Simulation summary

RPBE on rescaled r2SCAN geometries predicts that cleavage fracture on a (110) plane decorated with Al_Ni substitutional defects in nickel monoaluminide (NiAl) (space group Pm-3m, cubic) (2.16 Al per nm² or 1 per 4 primitive cells of the plane, neutral cell, cut between atomic planes 2.02 Å apart, with Ni and Al outermost on both sides) (remark: not checked against measurements) has a change in work of separation per Al solute atom vs. the undoped crystal, without surface relaxation of -0.77 eV, a maximum traction under rigid separation (estimated at the r2SCAN peak-traction opening) of 21.5 GPa and a relative change in peak traction compared with the pure crystal, estimated at the r2SCAN peak opening of -5.8 %.
harmonic transition-state theory on rev-vdW-DF2 gives the HCOOH* → COOH* + H* step on ruthenium(0001) carrying 1.9 preadsorbed 1,3-cyclohexadiene (chd) molecules per nm² (1.59 nm² cell, chd: 1,3-cyclohexadiene) (remark: this method missed its lab check on clean surfaces' barriers; any barrier to entering the layer is left out) a log10 of the reactive sticking coefficient at 300 °C, neglecting site blocking by the layer of -0.1.
binary-encounter-Bethe (BEB) theory on G0W0 levels//ωB97X-D3(BJ) predicts that gaseous Co(SiCl3)(CO)2 (name: dicarbonyl(trichlorosilyl)cobalt) (remark: not checked against measurements; a ground state's spin is unsure) has a total electron-impact ionization cross section at 10 eV of 0.271 Å², a total electron-impact ionization cross section at 12 eV of 1.02 Å², a total electron-impact ionization cross section at 15 eV of 3.32 Å², a total electron-impact ionization cross section at 20 eV of 7.67 Å², a total electron-impact ionization cross section at 30 eV of 14.4 Å² and a total electron-impact ionization cross section at 50 eV of 20.4 Å².
r2SCAN+rVV10 on rescaled r2SCAN geometries gives carbon trapped by the nitrogen vacancy in tungsten mononitride (WN) (space group Pm-3m, cubic) (C next to 4 W, including the vacancy's formation, C taken from diamond, removed N referred to the pure element) (remark: not checked against measurements) an E_sol (no ZPE) of 2.29 eV.
LAK on r2SCAN geometries predicts that a Ga atom (bonded to 4 O; 3.00 Å from the defect) at interstitial H (charge -1; as a hydroxyl; nearest metals Zn at 2.6 Å, Zn at 2.7 Å, Zn at 2.9 Å, Ga at 3.0 Å and In at 3.2 Å) in amorphous oxide with a metal composition of In:Ga:Zn = 1:3:6 (remark: such values missed their lab check; a learned potential made the glass; it may ionize in a larger cell; metals trap two of the electrons, and in HSE06 such forms are almost never as stable as charge +1) has a C_Q (e²qQ/h) of ⁷¹Ga of 18.1 MHz.
HSE06 on r2SCAN geometries gives a Zn atom (bonded to 4 O; 3.58 Å from the defect) at interstitial H (charge -1; as H on metal; nearest metals Zn at 1.6 Å, Ga at 1.8 Å, Zn at 2.9 Å, Ga at 3.0 Å and Ga at 3.3 Å) in amorphous oxide with a metal composition of In:Ga:Zn = 1:1:2 (remark: such values missed their lab check; a learned potential made the glass; usually not the lowest form at this charge; includes a lasting rearrangement of the glass) a ⁶⁷Zn quadrupole coupling constant (C_Q) of 22.6 MHz.
LAK on r2SCAN geometries gives an H atom (of a hydroxyl; nearest O at 0.983 and 1.90 Å; its O has Ga at 1.98 Å (which has 5 O), Zn at 2.08 Å (5 O), Zn at 2.25 Å (5 O)) at interstitial H (charge +1; as a hydroxyl; nearest metals Zn at 2.5 Å, Ga at 2.5 Å, Zn at 2.5 Å, Zn at 2.6 Å and Ga at 2.8 Å) in amorphous gallium-zinc oxide (1:1 Ga:Zn) (remark: such values missed their lab check, which had only other elements; a learned potential made the glass; includes a lasting rearrangement of the glass) a ²H C_Q of 0.240 MHz and a quadrupolar asymmetry parameter ηQ of 0.03.
r2SCAN ΔSCF on r2SCAN+rVV10 geometries predicts that an O atom (bonded to C and Al, and to W of the surface) of intact adsorbed AlMe2(OiPr) on clean W(110) surface (coverage 0.88 per nm²) (remark: its lab check passed, but had no case like this; at best metastable, as a reacted form is lower) has an O 1s core-level binding energy (CLBE, Fermi-level reference, aligned to one measured peak) of 531.66 eV.
DFT-r2SCAN predicts that an O atom (bonded to 3 Ga; 3.76 Å from the defect) at interstitial H (charge +1; as a hydroxyl; nearest metals Ga at 2.5 Å, Ga at 2.6 Å, In at 2.7 Å, Ga at 3.2 Å and Ga at 3.4 Å) in amorphous indium-gallium oxide (1:5 In:Ga) (remark: such values missed their lab check; a learned potential made the glass; includes a lasting rearrangement of the glass) has a C_Q(¹⁷O) of 5.16 MHz and a quadrupolar asymmetry parameter ηQ of 0.59.
binary-encounter-Bethe (BEB) theory on G0W0 levels//ωB97X-D3(BJ) predicts that gaseous WF5(SH) (name: pentafluoro(sulfanyl)tungsten) (remark: not checked against measurements) has a total electron-impact ionization cross section at 12 eV of 0.0969 Å², a total electron-impact ionization cross section at 15 eV of 0.654 Å², a total electron-impact ionization cross section at 20 eV of 2.77 Å², a total electron-impact ionization cross section at 30 eV of 6.99 Å², a total electron-impact ionization cross section at 50 eV of 11.2 Å² and a total electron-impact ionization cross section at 70 eV of 12.8 Å².
harmonic transition-state theory on RPBE//rev-vdW-DF2 predicts that CH3CH(CH3)NCH2* → CH3CH(CH3)NCH* + H* on the Ni/Si-terminated NiSi(010) surface (lattice parameters b < a < c) has a log10 kf(200 °C) in s⁻¹ of 3.4, a log10 kf(300 °C) in s⁻¹ of 5.2, a log10 kf(400 °C) in s⁻¹ of 6.4, a log10 of the reverse rate constant in s⁻¹ at 300 °C, per site at unit coverages of 5.5 and a log10 γ at 300 °C, γ = reaction probability per gas-surface collision of -1.9.
HSE06-D3(BJ) predicts that the band of the Si-O stretch of OH bonded to Hf and Si (one mode per cell) at the reacting site before the step O-HfCl3* + H2O2 → O-HfCl2(OOH)* + HCl (earlier: HfCl4 binds at O-H and loses Cl as HCl) on α-cristobalite SiO2(101) with 4.9 single silanols per nm² (1.6 nm² cell) (remark: such values missed their lab check in r2SCAN+rVV10; less sure, as it couples to atoms that were held) has a harm. freq. of 838 cm-1.